| crystal | space group | system | method | remark | result |
|---|---|---|---|---|---|
| bixbyite In2O3 | - | interstitial Fe, charge +3, 5 unpaired electrons, no free-carrier scattering, 1e20 defects/cm³ | HSE06 (partly with r2SCAN force constants) + T-matrix and Boltzmann transport | the same calculation in r2SCAN missed its lab check on dopants that give free carriers; the defect's scattering is probably a little low; leaves out scattering by the defect's spin or reorientation | average phonon-defect relaxation rate 1/τ at 0.5 THz, force-constant change only 0.49 ns⁻¹; average phonon-defect relaxation rate 1/τ at 1 THz, force-constant change only 16 ns⁻¹; average phonon-defect relaxation rate 1/τ at 1.5 THz, force-constant change only 270 ns⁻¹; average phonon-defect relaxation rate 1/τ at 2 THz, force-constant change only 140 ns⁻¹; average phonon-defect relaxation rate 1/τ at 3 THz, force-constant change only 190 ns⁻¹; average phonon-defect relaxation rate 1/τ at 4 THz, force-constant change only 160 ns⁻¹ |
| beta-Ga2O3 | C2/m, No. 12 | Ti at the Ga position, octahedral Ga site, charge +1, no free-carrier scattering, 1e20 defects/cm³ | r2SCAN + T-matrix and Boltzmann transport | this method missed its lab check on dopants that give free carriers; the defect's scattering is probably a little low; the change in the bonds probably reaches beyond the atoms calculated; the longest shear waves are probably too slow | average phonon-defect relaxation rate 1/τ at 1 THz, force-constant change only 0.061 ns⁻¹ |
| zinc blende GeSi | - | Zn at the Si position, ordered model, charge -2, no free-carrier scattering, 1e20 defects/cm³ | PBEsol (partly with r2SCAN force constants) + T-matrix and Boltzmann transport | the same calculation in r2SCAN missed its lab check on dopants that give free carriers; the real, disordered material conducts heat much less well | average phonon-defect relaxation rate 1/τ at 0.5 THz, force-constant change only 0.013 ns⁻¹; average phonon-defect relaxation rate 1/τ at 1 THz, force-constant change only 0.23 ns⁻¹; average phonon-defect relaxation rate 1/τ at 1.5 THz, force-constant change only 1.6 ns⁻¹; average phonon-defect relaxation rate 1/τ at 2 THz, force-constant change only 19 ns⁻¹; average phonon-defect relaxation rate 1/τ at 3 THz, force-constant change only 67 ns⁻¹; average phonon-defect relaxation rate 1/τ at 4 THz, force-constant change only 49 ns⁻¹ |
| diamond cubic Si | Fd-3m | interstitial Fe, neutral, 2 unpaired electrons, 1e20 defects/cm³ | r2SCAN + T-matrix and Boltzmann transport | this method missed its lab check; leaves out scattering by the defect's spin or reorientation | average phonon-defect relaxation rate 1/τ at 1 THz, force-constant change only 0.00085 ns⁻¹; average phonon-defect relaxation rate 1/τ at 1.5 THz, force-constant change only 0.0076 ns⁻¹; average phonon-defect relaxation rate 1/τ at 2 THz, force-constant change only 0.044 ns⁻¹; average phonon-defect relaxation rate 1/τ at 3 THz, force-constant change only 1.2 ns⁻¹; average phonon-defect relaxation rate 1/τ at 4 THz, force-constant change only 16 ns⁻¹; average phonon-defect relaxation rate 1/τ at 6 THz, force-constant change only 34 ns⁻¹ |
| wurtzite ZnO | P63mc | V on Zn's site, charge +3, no free-carrier scattering, 1e20 defects/cm³ | r2SCAN + T-matrix and Boltzmann transport | this method missed its lab check on dopants that give free carriers; the defect's scattering is probably a little low; the longest shear waves are probably too slow | average phonon-defect relaxation rate 1/τ at 0.5 THz, force-constant change only 0.095 ns⁻¹; average phonon-defect relaxation rate 1/τ at 1 THz, force-constant change only 0.95 ns⁻¹ |
| ZnInGaO4 | R3m, No. 160 | Sb at the In position, ordered model, charge +2, no free-carrier scattering, 1e20 defects/cm³ | HSE06 (partly with r2SCAN force constants) + T-matrix and Boltzmann transport | the same calculation in r2SCAN missed its lab check on dopants that give free carriers; the defect's scattering is probably a little low; the real, disordered material conducts heat much less well | average phonon-defect relaxation rate 1/τ at 0.5 THz, force-constant change only 0.011 ns⁻¹; average phonon-defect relaxation rate 1/τ at 1 THz, force-constant change only 0.15 ns⁻¹; average phonon-defect relaxation rate 1/τ at 1.5 THz, force-constant change only 0.69 ns⁻¹; average phonon-defect relaxation rate 1/τ at 2 THz, force-constant change only 2.5 ns⁻¹; average phonon-defect relaxation rate 1/τ at 3 THz, force-constant change only 55 ns⁻¹; average phonon-defect relaxation rate 1/τ at 4 THz, force-constant change only 74 ns⁻¹ |
| 3C-SiC | F-43m | W on C's site, charge +4, W relaxed off the site, like an interstitial beside a vacancy, no free-carrier scattering, 1e20 defects/cm³ | r2SCAN + T-matrix and Boltzmann transport | this method missed its lab check on dopants that give free carriers; the defect's scattering is probably a little low | average phonon-defect relaxation rate 1/τ at 2 THz, force-constant change only 1.4 ns⁻¹; average phonon-defect relaxation rate 1/τ at 3 THz, force-constant change only 11 ns⁻¹; average phonon-defect relaxation rate 1/τ at 4 THz, force-constant change only 110 ns⁻¹; average phonon-defect relaxation rate 1/τ at 6 THz, force-constant change only 220 ns⁻¹; average phonon-defect relaxation rate 1/τ at 8 THz, force-constant change only 200 ns⁻¹; average phonon-defect relaxation rate 1/τ at 12 THz, force-constant change only 240 ns⁻¹ |
| beta-Si3N4 | - | P at the Si position, charge +1, no free-carrier scattering, 1e20 defects/cm³ | PBEsol (partly with r2SCAN force constants) + T-matrix and Boltzmann transport | the same calculation in r2SCAN missed its lab check on dopants that give free carriers; the defect's scattering is probably a little low; this method makes the pure crystal's conductivity far too high | average phonon-defect relaxation rate 1/τ at 2 THz, force-constant change only 0.049 ns⁻¹; average phonon-defect relaxation rate 1/τ at 3 THz, force-constant change only 0.47 ns⁻¹; average phonon-defect relaxation rate 1/τ at 4 THz, force-constant change only 0.76 ns⁻¹; average phonon-defect relaxation rate 1/τ at 6 THz, force-constant change only 4.8 ns⁻¹; average phonon-defect relaxation rate 1/τ at 8 THz, force-constant change only 16 ns⁻¹; average phonon-defect relaxation rate 1/τ at 12 THz, force-constant change only 26 ns⁻¹ |
| MgO | Fm-3m | Nb on Mg's site, charge +3, no free-carrier scattering, 1e20 defects/cm³ | HSE06 (partly with r2SCAN force constants) + T-matrix and Boltzmann transport | the same calculation in r2SCAN missed its lab check on dopants that give free carriers; the defect's scattering is probably a little low | average phonon-defect relaxation rate 1/τ at 2 THz, force-constant change only 0.61 ns⁻¹; average phonon-defect relaxation rate 1/τ at 3 THz, force-constant change only 2.9 ns⁻¹; average phonon-defect relaxation rate 1/τ at 4 THz, force-constant change only 7.3 ns⁻¹; average phonon-defect relaxation rate 1/τ at 6 THz, force-constant change only 75 ns⁻¹; average phonon-defect relaxation rate 1/τ at 8 THz, force-constant change only 160 ns⁻¹; average phonon-defect relaxation rate 1/τ at 12 THz, force-constant change only 230 ns⁻¹ |
| diamond-cubic Ge | Fd-3m | interstitial H, charge -1, no free-carrier scattering, 1e20 defects/cm³ | r2SCAN + T-matrix and Boltzmann transport | this method missed its lab check on dopants that give free carriers | average phonon-defect relaxation rate 1/τ at 0.5 THz, force-constant change only 0.019 ns⁻¹; average phonon-defect relaxation rate 1/τ at 1 THz, force-constant change only 0.38 ns⁻¹; average phonon-defect relaxation rate 1/τ at 1.5 THz, force-constant change only 4.4 ns⁻¹; average phonon-defect relaxation rate 1/τ at 2 THz, force-constant change only 42 ns⁻¹; average phonon-defect relaxation rate 1/τ at 3 THz, force-constant change only 25 ns⁻¹; average phonon-defect relaxation rate 1/τ at 4 THz, force-constant change only 15 ns⁻¹ |
| cubic BAs | F-43m, No. 216 | interstitial N, charge +1, no free-carrier scattering, 1e20 defects/cm³ | r2SCAN + T-matrix and Boltzmann transport | this method missed its lab check on dopants that give free carriers; rough, as an atom is too loosely held to be harmonic | average phonon-defect relaxation rate 1/τ at 1.5 THz, force-constant change only 0.69 ns⁻¹; average phonon-defect relaxation rate 1/τ at 2 THz, force-constant change only 2.7 ns⁻¹; average phonon-defect relaxation rate 1/τ at 3 THz, force-constant change only 32 ns⁻¹; average phonon-defect relaxation rate 1/τ at 4 THz, force-constant change only 120 ns⁻¹; average phonon-defect relaxation rate 1/τ at 6 THz, force-constant change only 50 ns⁻¹; average phonon-defect relaxation rate 1/τ at 8 THz, force-constant change only 34 ns⁻¹ |
| zinc blende GaP | - | interstitial Cu, charge +1, no free-carrier scattering, 1e20 defects/cm³ | PBEsol (partly with r2SCAN force constants) + T-matrix and Boltzmann transport | the same calculation in r2SCAN missed its lab check on dopants that give free carriers; the defect's scattering is probably a little low | average phonon-defect relaxation rate 1/τ at 0.5 THz, force-constant change only 0.0044 ns⁻¹; average phonon-defect relaxation rate 1/τ at 1 THz, force-constant change only 0.095 ns⁻¹; average phonon-defect relaxation rate 1/τ at 1.5 THz, force-constant change only 0.94 ns⁻¹; average phonon-defect relaxation rate 1/τ at 2 THz, force-constant change only 14 ns⁻¹; average phonon-defect relaxation rate 1/τ at 3 THz, force-constant change only 28 ns⁻¹ |
| wurtzite GaN | P63mc, No. 186 | F at the N position, charge +2, no free-carrier scattering, 1e20 defects/cm³ | r2SCAN + T-matrix and Boltzmann transport | this method missed its lab check on dopants that give free carriers; the defect's scattering is probably a little low | average phonon-defect relaxation rate 1/τ at 1 THz, force-constant change only 0.058 ns⁻¹; average phonon-defect relaxation rate 1/τ at 1.5 THz, force-constant change only 0.35 ns⁻¹; average phonon-defect relaxation rate 1/τ at 2 THz, force-constant change only 1.5 ns⁻¹; average phonon-defect relaxation rate 1/τ at 3 THz, force-constant change only 43 ns⁻¹; average phonon-defect relaxation rate 1/τ at 4 THz, force-constant change only 83 ns⁻¹; average phonon-defect relaxation rate 1/τ at 6 THz, force-constant change only 62 ns⁻¹ |
| rutile SnO2 | P42/mnm | Nb on Sn's site, charge +1, no free-carrier scattering, 1e20 defects/cm³ | PBEsol (partly with r2SCAN force constants) + T-matrix and Boltzmann transport | the same calculation in r2SCAN missed its lab check on dopants that give free carriers; the defect's scattering is probably a little low; the change in the bonds probably reaches beyond the atoms calculated | average phonon-defect relaxation rate 1/τ at 1.5 THz, force-constant change only 0.58 ns⁻¹; average phonon-defect relaxation rate 1/τ at 2 THz, force-constant change only 27 ns⁻¹; average phonon-defect relaxation rate 1/τ at 3 THz, force-constant change only 36 ns⁻¹; average phonon-defect relaxation rate 1/τ at 4 THz, force-constant change only 27 ns⁻¹; average phonon-defect relaxation rate 1/τ at 6 THz, force-constant change only 29 ns⁻¹; average phonon-defect relaxation rate 1/τ at 8 THz, force-constant change only 79 ns⁻¹ |
| wurtzite AlN | - | Fe at the Al position, charge +1, 4 unpaired electrons, no free-carrier scattering, 1e20 defects/cm³ | PBEsol (partly with r2SCAN force constants) + T-matrix and Boltzmann transport | the same calculation in r2SCAN missed its lab check on dopants that give free carriers; the defect's scattering is probably a little low; leaves out scattering by the defect's spin or reorientation; the force constants are rough; sensitive to a small gap between the defect's levels | average phonon-defect relaxation rate 1/τ at 2 THz, force-constant change only 2.1 ns⁻¹; average phonon-defect relaxation rate 1/τ at 3 THz, force-constant change only 12 ns⁻¹; average phonon-defect relaxation rate 1/τ at 4 THz, force-constant change only 43 ns⁻¹; average phonon-defect relaxation rate 1/τ at 6 THz, force-constant change only 110 ns⁻¹; average phonon-defect relaxation rate 1/τ at 8 THz, force-constant change only 70 ns⁻¹; average phonon-defect relaxation rate 1/τ at 12 THz, force-constant change only 87 ns⁻¹ |
| zinc-blende AlAs | F-43m | C on Al's site, neutral, 1 unpaired electron, 1e20 defects/cm³ | HSE06 (partly with r2SCAN force constants) + T-matrix and Boltzmann transport | the same calculation in r2SCAN missed its lab check; leaves out scattering by the defect's spin or reorientation; the change in the bonds probably reaches beyond the atoms calculated; from a small supercell, whose images affect the defect strongly | average phonon-defect relaxation rate 1/τ at 0.5 THz, force-constant change only 0.013 ns⁻¹; average phonon-defect relaxation rate 1/τ at 1 THz, force-constant change only 0.22 ns⁻¹; average phonon-defect relaxation rate 1/τ at 1.5 THz, force-constant change only 1.3 ns⁻¹; average phonon-defect relaxation rate 1/τ at 2 THz, force-constant change only 5.9 ns⁻¹; average phonon-defect relaxation rate 1/τ at 3 THz, force-constant change only 36 ns⁻¹; average phonon-defect relaxation rate 1/τ at 4 THz, force-constant change only 28 ns⁻¹ |
| rutile GeO2 | P42/mnm, No. 136 | Si at the Ge position, neutral, 1e20 defects/cm³ | PBEsol (partly with r2SCAN force constants) + T-matrix and Boltzmann transport | the same calculation in r2SCAN missed its lab check | average phonon-defect relaxation rate 1/τ at 1.5 THz, force-constant change only 0.057 ns⁻¹; average phonon-defect relaxation rate 1/τ at 2 THz, force-constant change only 0.13 ns⁻¹; average phonon-defect relaxation rate 1/τ at 3 THz, force-constant change only 0.46 ns⁻¹; average phonon-defect relaxation rate 1/τ at 4 THz, force-constant change only 2.0 ns⁻¹; average phonon-defect relaxation rate 1/τ at 6 THz, force-constant change only 20 ns⁻¹; average phonon-defect relaxation rate 1/τ at 8 THz, force-constant change only 15 ns⁻¹ |
| zinc blende InP | F-43m, No. 216 | C at the In position, neutral, 1 unpaired electron, C relaxed off the site, 1e20 defects/cm³ | HSE06 (partly with r2SCAN force constants) + T-matrix and Boltzmann transport | the same calculation in r2SCAN missed its lab check; leaves out scattering by the defect's spin or reorientation | average phonon-defect relaxation rate 1/τ at 0.5 THz, force-constant change only 0.044 ns⁻¹; average phonon-defect relaxation rate 1/τ at 1 THz, force-constant change only 1.3 ns⁻¹; average phonon-defect relaxation rate 1/τ at 1.5 THz, force-constant change only 19 ns⁻¹; average phonon-defect relaxation rate 1/τ at 2 THz, force-constant change only 57 ns⁻¹; average phonon-defect relaxation rate 1/τ at 3 THz, force-constant change only 92 ns⁻¹ |
| diamond (C) | - | Cr on a lattice site, neutral, 2 unpaired electrons, 1e20 defects/cm³ | r2SCAN + T-matrix and Boltzmann transport | this method missed its lab check; leaves out scattering by the defect's spin or reorientation | average phonon-defect relaxation rate 1/τ at 4 THz, force-constant change only 0.44 ns⁻¹; average phonon-defect relaxation rate 1/τ at 6 THz, force-constant change only 2.5 ns⁻¹; average phonon-defect relaxation rate 1/τ at 8 THz, force-constant change only 10 ns⁻¹; average phonon-defect relaxation rate 1/τ at 12 THz, force-constant change only 270 ns⁻¹; average phonon-defect relaxation rate 1/τ at 16 THz, force-constant change only 170 ns⁻¹; average phonon-defect relaxation rate 1/τ at 24 THz, force-constant change only 110 ns⁻¹ |
| α-Al2O3 | R-3c, No. 167 | interstitial Li, charge +1, no free-carrier scattering, 1e20 defects/cm³ | HSE06 (partly with r2SCAN force constants) + T-matrix and Boltzmann transport | the same calculation in r2SCAN missed its lab check on dopants that give free carriers; the defect's scattering is probably a little low | average phonon-defect relaxation rate 1/τ at 2 THz, force-constant change only 0.098 ns⁻¹; average phonon-defect relaxation rate 1/τ at 3 THz, force-constant change only 0.50 ns⁻¹; average phonon-defect relaxation rate 1/τ at 4 THz, force-constant change only 1.7 ns⁻¹; average phonon-defect relaxation rate 1/τ at 6 THz, force-constant change only 15 ns⁻¹; average phonon-defect relaxation rate 1/τ at 8 THz, force-constant change only 61 ns⁻¹; average phonon-defect relaxation rate 1/τ at 12 THz, force-constant change only 100 ns⁻¹ |
| baddeleyite-type HfO2 | - | C at the O position, threefold O site, charge -2, no free-carrier scattering, 1e20 defects/cm³ | PBEsol (partly with r2SCAN force constants) + T-matrix and Boltzmann transport | the same calculation in r2SCAN missed its lab check on dopants that give free carriers; the defect's scattering is probably a little low; the host's anharmonic force constants fit less well than usual | average phonon-defect relaxation rate 1/τ at 1.5 THz, force-constant change only 4.7 ns⁻¹; average phonon-defect relaxation rate 1/τ at 2 THz, force-constant change only 30 ns⁻¹; average phonon-defect relaxation rate 1/τ at 3 THz, force-constant change only 66 ns⁻¹; average phonon-defect relaxation rate 1/τ at 4 THz, force-constant change only 53 ns⁻¹; average phonon-defect relaxation rate 1/τ at 6 THz, force-constant change only 75 ns⁻¹; average phonon-defect relaxation rate 1/τ at 8 THz, force-constant change only 110 ns⁻¹ |
| baddeleyite (ZrO2) | - | Sb at the Zr position, charge +1, no free-carrier scattering, 1e20 defects/cm³ | HSE06 (partly with r2SCAN force constants) + T-matrix and Boltzmann transport | the same calculation in r2SCAN missed its lab check on dopants that give free carriers; the defect's scattering is probably a little low; the host's anharmonic force constants fit less well than usual | average phonon-defect relaxation rate 1/τ at 1.5 THz, force-constant change only 6.3 ns⁻¹; average phonon-defect relaxation rate 1/τ at 2 THz, force-constant change only 39 ns⁻¹; average phonon-defect relaxation rate 1/τ at 3 THz, force-constant change only 68 ns⁻¹; average phonon-defect relaxation rate 1/τ at 4 THz, force-constant change only 52 ns⁻¹; average phonon-defect relaxation rate 1/τ at 6 THz, force-constant change only 60 ns⁻¹; average phonon-defect relaxation rate 1/τ at 8 THz, force-constant change only 84 ns⁻¹ |
| BN | F-43m, No. 216 | interstitial P, charge +3, no free-carrier scattering, 1e20 defects/cm³ | r2SCAN + T-matrix and Boltzmann transport | this method missed its lab check on dopants that give free carriers; the defect's scattering is probably a little low | average phonon-defect relaxation rate 1/τ at 3 THz, force-constant change only 0.84 ns⁻¹; average phonon-defect relaxation rate 1/τ at 4 THz, force-constant change only 3.0 ns⁻¹; average phonon-defect relaxation rate 1/τ at 6 THz, force-constant change only 22 ns⁻¹; average phonon-defect relaxation rate 1/τ at 8 THz, force-constant change only 130 ns⁻¹; average phonon-defect relaxation rate 1/τ at 12 THz, force-constant change only 240 ns⁻¹; average phonon-defect relaxation rate 1/τ at 16 THz, force-constant change only 150 ns⁻¹ |
| zinc blende BP | - | interstitial C, charge +1, 1 unpaired electron, no free-carrier scattering, 1e20 defects/cm³ | HSE06 (partly with r2SCAN force constants) + T-matrix and Boltzmann transport | the same calculation in r2SCAN missed its lab check on dopants that give free carriers; leaves out scattering by the defect's spin or reorientation; from a small supercell, whose images affect the defect strongly | average phonon-defect relaxation rate 1/τ at 1.5 THz, force-constant change only 0.15 ns⁻¹; average phonon-defect relaxation rate 1/τ at 2 THz, force-constant change only 0.50 ns⁻¹; average phonon-defect relaxation rate 1/τ at 3 THz, force-constant change only 3.3 ns⁻¹; average phonon-defect relaxation rate 1/τ at 4 THz, force-constant change only 16 ns⁻¹; average phonon-defect relaxation rate 1/τ at 6 THz, force-constant change only 130 ns⁻¹; average phonon-defect relaxation rate 1/τ at 8 THz, force-constant change only 90 ns⁻¹ |